Computed values

With GGA-PBE, we obtain for monoclinic Ti2RuHfO8 in No. 3 (on the lattice of HfZrTi2O8) a mean nearest-neighbour (NN) spacing of 1.979 Å and an average Ru-site bond length (6 nearest neighbors) of 2.027 Å.
With GGA-PBE, we obtain for trigonal VZrBa2S6 in No. 164 (+1.5% biaxial strain in the (11-20) plane, other dimensions held) a mean nearest-neighbour (NN) spacing of 2.615 Å, a d_min(S–first shell) of 2.413 Å and a first-shell S bond distance (max.) of 2.556 Å.
With GGA-PBE, we obtain for rhombohedral Fe2V3Nb3 in No. 160 (on the lattice of Nb3V3Ru2) a mean nearest-neighbour (NN) spacing of 2.646 Å and an average Fe-site bond length (14 nearest neighbors) of 2.881 Å.
With GGA-PBEsol, we obtain for YLuAl2O6 in I-42m (on the lattice of LaLuAl2O6) a mean nearest-neighbour (NN) spacing of 1.984 Å and an average Y-site bond length (12 nearest neighbors) of 2.650 Å.
Calculations on trigonal Pb6S5Se in No. 164 (+2.4% biaxial strain in the (0001) plane, other dimensions held) with GGA-PBE yield a mean nearest-neighbour (NN) spacing of 3.061 Å, a d_min(S–first shell) of 3.053 Å and a first-shell S bond distance (max.) of 3.057 Å.
With GGA-PBEsol, we obtain for monoclinic TiGeO4 in No. 14 (-4.5% uniaxial strain along [100], other dimensions held) a mean nearest-neighbour (NN) spacing of 1.868 Å, a d_min(O–first shell) of 1.845 Å and a first-shell O bond distance (max.) of 1.931 Å.
Calculations on tetragonal ZnSr2N2 in No. 139 (on the lattice of Ca2ZnN2) with GGA-PBEsol yield a mean nearest-neighbour (NN) spacing of 2.066 Å and an average Sr-site bond length (5 nearest neighbors) of 2.510 Å.
Calculations on cubic ZnAc2Ge in No. 225 (on the lattice of Ac2ZnSn) with r²SCAN yield a mean nearest-neighbour (NN) spacing of 3.479 Å and an average Ge-site bond length (8 nearest neighbors) of 3.479 Å.
With GGA-PBEsol, we obtain for a two-dimensional structure of Mo2SSe3 a mean nearest-neighbour (NN) spacing of 2.453 Å, a geometric thickness (center to center of the outermost atoms) of 3.381 Å, a unit-cell edge length a of 3.236 Å, a b of 5.601 Å and an average Mo-site bond length (6 nearest neighbors) of 2.486 Å.
Calculations on ScGaIn2O6 in R3 (+3.6% shear strain between [11-20] and [0001]) with GGA-PBEsol yield a mean nearest-neighbour (NN) spacing of 2.026 Å, a d_min(Ga–first shell) of 1.958 Å and a first-shell Ga bond distance (max.) of 2.136 Å.
With r²SCAN, we obtain for orthorhombic Zr2SnBaO6 in No. 25 (+1% biaxial strain in the (001) plane, other dimensions held) a mean nearest-neighbour (NN) spacing of 2.166 Å, a d_min(O–first shell) of 1.990 Å and a first-shell O bond distance (max.) of 2.386 Å.
Calculations on orthorhombic Hf3SiO8 in No. 25 (on the lattice of Hf3TiO8) with GGA-PBEsol yield a mean nearest-neighbour (NN) spacing of 1.909 Å and an average Si-site bond length (4 nearest neighbors) of 1.813 Å.
Calculations on ZnAl6SnN8 in Pm (-4.5% uniaxial strain along [010], other dimensions held) with GGA-PBE yield a mean nearest-neighbour (NN) spacing of 1.884 Å, a d_min(Al–first shell) of 1.841 Å and a first-shell Al bond distance (max.) of 1.931 Å.
Calculations on CaYb in Pmmn (-2.25% uniaxial strain along [100], other dimensions held) with GGA-PBEsol yield a mean nearest-neighbour (NN) spacing of 3.708 Å, a d_min(Ca–first shell) of 3.708 Å and a first-shell Ca bond distance (max.) of 3.836 Å.
Calculations on a two-dimensional structure of ReWO6 with GGA-PBEsol yield a mean nearest-neighbour (NN) spacing of 1.799 Å, a geometric thickness (center to center of the outermost atoms) of 6.256 Å, a unit-cell edge length a of 3.726 Å, a b of 3.750 Å and an average Re-site bond length (5 nearest neighbors) of 1.854 Å.
With GGA-PBEsol, we obtain for rhombohedral GeS in No. 160 (-4.5% biaxial strain in the (0001) plane, other dimensions held) a mean nearest-neighbour (NN) spacing of 2.538 Å.